Relaxed structures from a DFT study of the gas-phase ligand exchange TaHCl4 + AlH3 → TaH2Cl3 + AlH2Cl

They can include metastable forms and fragments. Learned potentials proposed many of the starting structures.

The products' complex (1 Al, 4 Cl, 4 H and 1 Ta atoms, singlet), relaxed in ωB97X-D3(BJ):
10
pbc="F F F"
Ta -1.014 0 -0.644
Cl -1.174 -1.496 -2.343
Cl -2.207 -0.766 1.153
Cl 1.397 -0.565 2.775
Cl -1.844 2.009 -1.293
H 0.589 0.473 -1.205
Al 1.343 0.03 0.756
H 2.688 0.484 0.097
H 0.311 -1.136 0.037
H -0.09 0.968 0.666

The reactants' complex (1 Al, 4 Cl, 4 H and 1 Ta atoms, singlet), relaxed in ωB97X-D3(BJ):
10
pbc="F F F"
Ta 1.037 0.347 -0.316
Cl 2.055 2.182 0.563
Cl 1.592 -1.064 1.414
Cl 2.283 -0.73 -1.886
Cl -0.257 1.509 -1.822
H -0.432 0.729 0.825
Al -1.56 -0.521 0.476
H -0.298 -0.974 -0.601
H -2.781 0.057 -0.331
H -1.639 -1.534 1.678
